Relaxed structures from a DFT study of interstitial H at the Cd core of the 30° Shockley partial in CdTe (F-43m)

They can include metastable forms and reference structures, such as a clean host or a free molecule. Learned potentials proposed many of the starting structures, and made any amorphous part.

The defect in the dipole's cell (Cd288HTe288, charge +1), relaxed in r2SCAN:
577
Lattice="24.8616 -22.7179 1.0841 23.4425 22.7179 -1.3517 0 0 18.5481" pbc="T T T"
Cd 33.168 11.83 -0.653
Cd 30.54 8.028 -0.553
Cd 17.096 11.772 -0.554
Te 27.874 7.077 -0.472
Cd 22.482 7.999 -0.467
Te 22.474 10.842 -0.489
Te 30.508 10.861 -0.549
Cd 25.152 11.795 -0.488
Te 17.136 14.624 -0.532
Cd 19.826 15.565 -0.452
Cd 27.848 15.597 -0.486
Te 25.174 14.636 -0.445
Te 27.905 18.437 -0.385
Te 19.902 18.411 -0.346
Cd 22.592 19.377 -0.329
Cd 31.106 -3.33 0.058
Te 36.626 -4.174 0.154
Cd 36.606 -7.048 0.293
Cd 14.978 -3.346 0.328
Te 17.763 -8.049 0.351
Cd 12.4 -7.163 0.625
Cd 39.339 -3.38 0.626
Te 12.363 -4.35 0.738
Te 9.719 -8.066 0.762
Cd 7.136 -3.316 0.896
Te 47.674 -0.5 0.925
Te 39.638 -0.518 1.027
Cd 45.022 0.467 1
Te 7.285 -0.473 1.071
Cd 4.631 0.509 1.12
Te 4.894 3.337 1.345
Cd 7.594 4.28 1.369
Cd 39.961 4.362 1.357
Te 7.663 7.123 1.445
Te 39.929 7.17 1.43
Cd 37.243 0.75 1.521
Cd 10.369 8.023 1.541
Te 13.127 3.205 1.633
Te 37.255 3.506 1.624
Cd 34.534 8.103 1.625
Cd 13.071 11.828 1.62
Te 15.765 7.073 1.713
Te 34.525 10.92 1.657
Cd 15.775 4.226 1.774
Cd 31.927 4.278 1.823
Te 31.888 7.104 1.77
Cd 18.454 7.999 1.806
Cd 26.517 8.018 1.842
Te 18.451 10.847 1.772
Te 26.495 10.855 1.829
Cd 21.135 11.786 1.829
Cd 29.167 11.81 1.773
Te 29.175 14.646 1.826
Te 21.234 3.292 1.901
Te 29.29 3.289 1.929
Cd 23.913 4.231 1.931
Te 23.843 7.069 1.857
Te 21.167 14.631 1.867
Cd 23.849 15.585 1.881
Cd 26.6 19.404 1.949
Te 23.922 18.428 1.983
Te 18.747 -0.494 2.09
Te 26.839 -0.492 2.134
Te 34.848 -0.496 2.078
Cd 13.642 0.387 2.126
Cd 21.417 0.46 2.086
Cd 29.502 0.461 2.097
Te 24.369 -4.257 2.35
Cd 27.046 -3.324 2.335
Te 32.495 -4.248 2.401
Cd 18.99 -3.318 2.401
Cd 35.194 -3.349 2.442
Cd 24.422 -18.445 2.477
Te 24.485 -15.607 2.548
Cd 27.166 -14.654 2.515
Te 27.184 -11.812 2.522
Cd 29.868 -10.871 2.533
Te 21.781 -8.033 2.533
Te 29.855 -8.025 2.472
Cd 24.456 -7.094 2.466
Cd 32.543 -7.104 2.525
Te 21.745 -19.417 2.557
Cd 19.172 -14.63 2.644
Te 35.249 -11.838 2.604
Cd 21.823 -10.866 2.572
Te 37.949 -8.024 2.63
Te 16.353 -4.301 2.608
Te 19.146 -11.805 2.682
Cd 16.416 -7.127 2.676
Cd 13.772 -10.902 2.861
Te 13.757 -8.081 2.923
Cd 40.65 -7.138 2.862
Te 40.709 -4.279 2.955
Cd 8.4 -7.109 3.09
Cd 43.423 -3.359 3.054
Cd 11.094 -3.297 3.076
Te 8.431 -4.279 3.201
Te 11.165 -0.478 3.266
Te 43.625 -0.513 3.283
Cd 40.999 0.505 3.354
Cd 8.562 0.572 3.384
Te 3.367 -0.473 3.469
Cd 0.699 0.477 3.523
Te 41.194 3.318 3.668
Te 8.957 3.369 3.692
Cd 38.587 8.089 3.764
Cd 11.709 4.246 3.86
Cd 35.854 4.394 3.95
Te 11.704 7.09 3.884
Te 35.896 7.197 3.936
Cd 14.402 8.005 4.025
Te 14.411 10.865 3.954
Cd 33.172 11.844 3.982
Te 17.213 3.309 4.109
Te 19.819 7.083 4.137
Cd 30.529 8.044 4.087
Te 30.509 10.875 4.088
Cd 17.099 11.791 4.085
Te 17.131 14.644 4.102
Te 33.268 3.322 4.154
Cd 19.892 4.248 4.217
Cd 27.929 4.244 4.235
Te 27.868 7.078 4.161
Cd 22.503 8.014 4.177
Te 22.483 10.854 4.151
Cd 25.162 11.802 4.153
Te 25.182 14.642 4.195
Cd 19.824 15.571 4.185
Cd 27.857 15.603 4.154
Te 25.267 3.289 4.262
Te 19.894 18.418 4.289
Te 27.919 18.444 4.257
Cd 22.586 19.379 4.305
Te 22.776 -0.487 4.425
Te 30.842 -0.504 4.436
Cd 25.444 0.457 4.419
Cd 33.465 0.511 4.378
Te 14.936 -0.507 4.545
Cd 17.552 0.508 4.461
Te 20.336 -4.261 4.726
Te 28.414 -4.258 4.667
Cd 23.003 -3.315 4.656
Cd 31.099 -3.336 4.705
Te 25.744 -19.403 4.791
Cd 28.429 -18.44 4.762
Te 28.505 -15.599 4.831
Cd 25.834 -10.875 4.838
Te 25.807 -8.035 4.788
Cd 20.425 -7.095 4.849
Cd 28.487 -7.1 4.784
Te 36.626 -4.185 4.81
Cd 20.436 -18.444 4.881
Cd 23.151 -14.656 4.869
Cd 31.196 -14.658 4.858
Te 23.156 -11.819 4.888
Te 31.221 -11.81 4.854
Cd 33.917 -10.888 4.926
Te 33.919 -8.026 4.854
Cd 36.604 -7.062 4.934
Cd 15.028 -3.31 4.926
Te 20.473 -15.611 4.957
Cd 17.799 -10.875 5.009
Te 17.76 -8.048 4.995
Te 15.123 -11.81 5.173
Cd 12.416 -7.146 5.251
Te 12.412 -4.325 5.34
Cd 39.338 -3.365 5.275
Te 9.732 -8.05 5.396
Cd 7.147 -3.297 5.533
Te 47.618 -0.495 5.542
Cd 44.955 0.466 5.618
Te 39.612 -0.503 5.663
Cd 12.474 0.392 5.679
Te 7.383 -0.46 5.754
Cd 4.711 0.494 5.802
Te 4.913 3.331 5.992
Cd 7.614 4.272 6.023
Cd 39.951 4.353 6.006
Te 7.672 7.115 6.1
Te 39.926 7.163 6.072
Cd 37.222 0.755 6.237
Te 13.022 3.201 6.167
Cd 10.383 7.998 6.23
Te 37.241 3.511 6.261
Te 15.735 7.004 6.349
Cd 34.527 8.112 6.258
Te 34.525 10.928 6.289
Cd 13.068 11.83 6.261
Cd 15.734 4.127 6.382
Te 31.882 7.111 6.402
Cd 18.415 7.971 6.444
Te 18.438 10.826 6.405
Cd 29.174 11.813 6.418
Cd 31.906 4.287 6.463
Te 23.854 7.072 6.499
Cd 26.528 8.019 6.487
Te 26.502 10.856 6.469
Cd 21.122 11.773 6.467
Te 21.159 14.621 6.5
Te 29.182 14.65 6.465
Cd 23.84 15.578 6.516
Te 21.252 3.294 6.55
Te 29.272 3.289 6.558
Cd 23.928 4.235 6.583
Te 23.912 18.421 6.614
Cd 26.589 19.393 6.582
Te 34.825 -0.51 6.708
Cd 29.443 0.459 6.718
Te 18.825 -0.5 6.795
Te 26.791 -0.501 6.752
Cd 21.483 0.467 6.766
Te 24.359 -4.263 6.979
Te 32.488 -4.251 7.044
Cd 18.987 -3.336 7.048
Cd 27.035 -3.329 6.972
Cd 24.407 -18.448 7.11
Cd 27.157 -14.655 7.146
Te 29.851 -8.029 7.109
Cd 24.449 -7.1 7.102
Cd 35.188 -3.361 7.103
Te 21.728 -19.421 7.193
Te 24.476 -15.61 7.182
Te 27.179 -11.814 7.157
Cd 21.819 -10.868 7.21
Cd 29.863 -10.874 7.165
Te 21.774 -8.035 7.167
Cd 32.539 -7.106 7.161
Cd 19.169 -14.635 7.286
Te 35.252 -11.856 7.256
Te 19.144 -11.81 7.319
Te 37.949 -8.026 7.272
Cd 16.413 -7.103 7.316
Te 16.338 -4.281 7.257
Cd 13.771 -10.886 7.503
Cd 40.646 -7.124 7.502
Te 13.752 -8.065 7.562
Te 40.699 -4.266 7.604
Cd 8.409 -7.103 7.728
Cd 43.413 -3.352 7.692
Cd 11.129 -3.344 7.679
Te 8.448 -4.271 7.836
Te 43.599 -0.507 7.925
Cd 40.962 0.502 8.035
Te 11.404 -0.562 8.054
Te 3.317 -0.481 8.073
Cd 0.656 0.482 8.127
Cd 8.719 0.498 8.107
Te 8.978 3.316 8.345
Te 41.182 3.318 8.316
Cd 38.582 8.081 8.41
Cd 11.742 4.095 8.531
Te 11.722 6.984 8.542
Cd 35.83 4.408 8.586
Te 35.884 7.211 8.567
Te 14.406 10.85 8.588
Cd 33.169 11.828 8.623
Te 17.152 3.273 8.748
Cd 14.39 7.99 8.651
Cd 30.54 8.028 8.74
Te 30.508 10.861 8.73
Cd 17.094 11.783 8.715
Te 17.132 14.636 8.73
Te 33.244 3.33 8.779
Cd 19.847 4.208 8.845
Te 19.802 7.053 8.765
Te 27.875 7.072 8.806
Cd 22.485 7.997 8.811
Te 22.476 10.84 8.786
Cd 25.154 11.793 8.789
Te 25.175 14.634 8.83
Cd 19.823 15.572 8.817
Cd 27.849 15.595 8.791
Te 25.288 3.288 8.909
Cd 27.953 4.239 8.892
Te 19.898 18.417 8.917
Te 27.906 18.435 8.89
Cd 22.588 19.382 8.939
Te 14.678 -0.6 9.026
Te 30.771 -0.517 9.05
Cd 17.361 0.453 9.028
Cd 33.382 0.518 8.957
Te 22.822 -0.493 9.09
Cd 25.485 0.459 9.084
Te 28.4 -4.268 9.302
Cd 23.012 -3.325 9.295
Cd 31.086 -3.341 9.349
Te 25.731 -19.402 9.422
Cd 28.417 -18.438 9.388
Te 25.799 -8.04 9.424
Cd 28.48 -7.109 9.421
Te 20.346 -4.267 9.369
Cd 20.42 -18.449 9.521
Te 28.494 -15.598 9.463
Cd 23.148 -14.66 9.508
Cd 31.179 -14.647 9.488
Te 23.153 -11.823 9.525
Te 31.216 -11.803 9.489
Cd 25.831 -10.88 9.477
Te 33.918 -8.017 9.49
Cd 20.427 -7.1 9.491
Te 36.636 -4.189 9.452
Te 20.471 -15.615 9.597
Cd 17.796 -10.879 9.646
Cd 33.909 -10.872 9.554
Te 17.761 -8.051 9.626
Cd 36.606 -7.057 9.575
Cd 14.979 -3.346 9.603
Te 15.121 -11.815 9.807
Cd 12.401 -7.164 9.9
Cd 39.338 -3.297 9.922
Te 9.72 -8.067 10.036
Te 12.363 -4.351 10.013
Cd 7.137 -3.317 10.171
Te 47.644 -0.494 10.181
Cd 44.982 0.464 10.237
Te 7.286 -0.474 10.344
Te 39.514 -0.46 10.309
Cd 4.632 0.507 10.392
Te 4.895 3.335 10.62
Cd 7.595 4.279 10.644
Cd 39.897 4.33 10.658
Te 7.663 7.121 10.719
Te 39.923 7.149 10.712
Cd 10.369 8.021 10.816
Te 13.127 3.204 10.907
Te 37.204 3.5 10.856
Cd 34.534 8.099 10.911
Te 34.525 10.918 10.932
Cd 13.071 11.827 10.897
Cd 15.775 4.226 11.049
Te 15.765 7.072 10.988
Te 18.45 10.848 11.038
Te 23.846 7.066 11.133
Te 31.893 7.086 11.051
Cd 18.453 8.001 11.077
Cd 26.522 8.013 11.123
Te 26.497 10.851 11.106
Cd 21.133 11.789 11.101
Cd 29.169 11.808 11.054
Te 21.164 14.635 11.136
Te 29.175 14.644 11.103
Te 34.678 -0.554 11.248
Te 21.238 3.291 11.178
Te 29.304 3.285 11.213
Cd 23.918 4.227 11.213
Cd 31.957 4.253 11.151
Cd 23.846 15.589 11.152
Cd 26.597 19.406 11.22
Cd 37.152 0.736 11.32
Te 23.918 18.431 11.251
Te 18.751 -0.494 11.366
Te 26.825 -0.497 11.415
Cd 13.641 0.387 11.402
Cd 21.424 0.459 11.365
Cd 29.488 0.455 11.394
Te 24.361 -4.263 11.625
Cd 27.037 -3.329 11.612
Cd 24.403 -18.451 11.748
Te 29.84 -8.042 11.747
Cd 24.45 -7.099 11.742
Te 32.466 -4.28 11.681
Cd 18.991 -3.318 11.676
Cd 35.155 -3.343 11.71
Te 21.726 -19.422 11.828
Te 24.476 -15.614 11.82
Cd 27.158 -14.663 11.789
Te 27.176 -11.822 11.796
Cd 21.817 -10.873 11.848
Cd 29.86 -10.886 11.808
Te 21.776 -8.039 11.807
Cd 32.528 -7.127 11.802
Cd 19.158 -14.639 11.925
Te 35.249 -11.841 11.879
Te 37.951 -8.027 11.91
Te 16.354 -4.301 11.884
Te 19.142 -11.813 11.957
Cd 16.416 -7.127 11.952
Cd 13.771 -10.902 12.14
Cd 40.65 -7.131 12.129
Te 13.757 -8.081 12.198
Te 40.718 -4.279 12.217
Cd 43.427 -3.35 12.325
Cd 8.401 -7.112 12.366
Cd 11.093 -3.299 12.351
Te 8.431 -4.282 12.476
Te 11.164 -0.479 12.541
Te 43.641 -0.512 12.542
Cd 40.969 0.407 12.64
Te 3.358 -0.472 12.735
Cd 8.561 0.571 12.658
Cd 0.687 0.475 12.776
Te 41.168 3.258 12.936
Te 8.957 3.368 12.967
Cd 38.581 8.086 13.04
Cd 11.709 4.245 13.134
H 37.235 0.72 13.15
Cd 35.937 4.389 13.242
Te 11.703 7.089 13.159
Te 35.894 7.201 13.218
Te 14.41 10.862 13.23
Cd 14.4 8.003 13.299
Cd 33.175 11.838 13.26
Te 17.213 3.308 13.383
Te 33.337 3.272 13.431
Te 19.817 7.085 13.409
Te 27.876 7.072 13.44
Cd 22.501 8.016 13.449
Cd 30.542 8.032 13.368
Te 22.481 10.856 13.423
Te 30.513 10.865 13.365
Cd 17.1 11.785 13.354
Cd 25.16 11.804 13.425
Te 17.134 14.636 13.366
Cd 27.854 15.606 13.428
Te 25.278 3.288 13.542
Cd 19.891 4.25 13.489
Cd 27.946 4.235 13.521
Te 25.179 14.645 13.467
Cd 19.823 15.571 13.457
Te 27.915 18.446 13.53
Cd 33.496 0.424 13.646
Te 19.896 18.416 13.56
Cd 22.584 19.38 13.576
Te 22.785 -0.485 13.706
Te 30.832 -0.505 13.727
Cd 17.552 0.507 13.734
Cd 25.457 0.456 13.711
Te 14.935 -0.507 13.821
Te 28.404 -4.266 13.942
Cd 23.004 -3.314 13.933
Cd 28.423 -18.442 14.033
Te 20.337 -4.26 14.001
Cd 31.086 -3.333 13.98
Te 25.738 -19.405 14.057
Cd 20.387 -18.467 14.149
Te 28.504 -15.601 14.103
Cd 23.142 -14.666 14.143
Cd 31.195 -14.659 14.132
Te 31.222 -11.811 14.129
Cd 25.829 -10.881 14.113
Te 25.801 -8.041 14.062
Te 33.926 -8.026 14.127
Cd 20.426 -7.094 14.124
Cd 28.481 -7.106 14.059
Te 36.641 -4.163 14.066
Te 20.468 -15.629 14.228
Te 23.151 -11.827 14.162
Cd 33.918 -10.887 14.2
Cd 36.604 -7.035 14.204
Cd 15.028 -3.309 14.2
Cd 17.8 -10.875 14.284
Te 17.762 -8.047 14.27
Te 15.126 -11.81 14.448
Cd 12.415 -7.146 14.525
Cd 39.37 -3.362 14.549
Te 12.412 -4.325 14.615
Te 9.733 -8.055 14.672
Cd 7.144 -3.297 14.806
Te 47.636 -0.495 14.811
Cd 44.972 0.463 14.873
Te 39.786 -0.566 15.04
Te 7.377 -0.46 15.026
Cd 12.471 0.391 14.954
Cd 37.304 0.731 14.976
Cd 4.703 0.494 15.07
Te 4.909 3.33 15.263
Cd 7.611 4.272 15.296
Cd 39.939 4.343 15.258
Te 39.939 7.158 15.339
Te 13.021 3.2 15.441
Te 7.67 7.115 15.374
Cd 10.382 7.997 15.504
Cd 34.534 8.104 15.54
Cd 13.064 11.833 15.534
Te 37.269 3.476 15.562
Te 15.734 7.003 15.623
Te 34.527 10.922 15.57
Cd 15.733 4.126 15.655
Cd 31.962 4.25 15.709
Te 31.895 7.085 15.678
Cd 18.414 7.97 15.716
Te 18.437 10.825 15.678
Te 26.501 10.858 15.741
Cd 21.12 11.773 15.74
Cd 29.173 11.814 15.687
Te 29.18 14.651 15.737
Te 21.251 3.296 15.823
Te 29.306 3.289 15.84
Te 23.853 7.075 15.771
Cd 26.528 8.021 15.755
Te 21.157 14.621 15.774
Cd 23.838 15.58 15.79
Cd 23.927 4.238 15.853
Te 23.909 18.423 15.888
Cd 26.586 19.395 15.856
Te 26.82 -0.492 16.042
Te 34.941 -0.451 15.983
Cd 21.483 0.47 16.04
Cd 29.482 0.459 16.025
Te 18.825 -0.499 16.069
Cd 27.04 -3.323 16.248
Te 24.363 -4.258 16.255
Te 32.505 -4.241 16.306
Cd 18.988 -3.335 16.322
Cd 35.189 -3.281 16.33
Cd 24.401 -18.449 16.376
Cd 27.158 -14.653 16.419
Te 27.182 -11.812 16.431
Cd 29.865 -10.869 16.438
Te 21.778 -8.031 16.442
Te 29.857 -8.023 16.381
Cd 24.452 -7.095 16.377
Cd 32.545 -7.093 16.427
Te 21.725 -19.421 16.453
Te 24.479 -15.611 16.454
Te 35.251 -11.857 16.532
Cd 21.824 -10.865 16.484
Te 37.947 -8.023 16.541
Te 16.34 -4.28 16.531
Cd 19.175 -14.634 16.555
Te 19.15 -11.809 16.593
Cd 16.413 -7.103 16.589
Cd 13.77 -10.886 16.773
Te 13.753 -8.065 16.836
Cd 40.655 -7.16 16.777
Te 40.724 -4.31 16.875
Cd 8.408 -7.103 17.001
Cd 43.424 -3.358 16.97
Cd 11.127 -3.344 16.952
Te 8.446 -4.271 17.108
Te 43.7 -0.521 17.222
Te 11.399 -0.562 17.329
Te 3.319 -0.48 17.349
Cd 41.088 0.517 17.323
Cd 0.657 0.484 17.403
Cd 8.714 0.498 17.379
Te 8.976 3.315 17.618
Te 41.212 3.332 17.577
Cd 38.587 8.084 17.661
Cd 11.74 4.094 17.805
Cd 35.874 4.39 17.847
Te 11.721 6.983 17.817
Te 35.898 7.197 17.85
Cd 14.389 7.989 17.924
Te 14.405 10.85 17.86
Te 17.15 3.273 18.021
Te 19.799 7.055 18.039
Te 33.283 3.323 18.065
Cd 19.845 4.21 18.116
Cd 27.952 4.245 18.147
Cd 33.505 0.507 18.25
Te 25.288 3.292 18.178
Te 14.676 -0.601 18.298
Te 30.869 -0.496 18.345
Cd 17.358 0.453 18.3
Te 22.824 -0.49 18.364
Cd 25.487 0.463 18.356
Te 20.349 -4.264 18.643
Te 28.419 -4.254 18.575
Cd 23.015 -3.322 18.57
Te 25.73 -19.4 18.691
Cd 28.416 -18.436 18.66
Te 28.495 -15.596 18.736
Te 25.81 -8.03 18.698
Cd 28.491 -7.096 18.693
Cd 20.448 -18.44 18.792
Cd 23.16 -14.652 18.781
Cd 31.179 -14.643 18.762
Te 23.161 -11.815 18.799
Te 31.217 -11.798 18.763
Cd 25.84 -10.87 18.75
Cd 33.91 -10.866 18.828
Te 33.92 -8.009 18.76
Cd 20.429 -7.098 18.764
Te 20.484 -15.607 18.868
Cd 17.799 -10.876 18.916
Te 15.124 -11.812 19.078
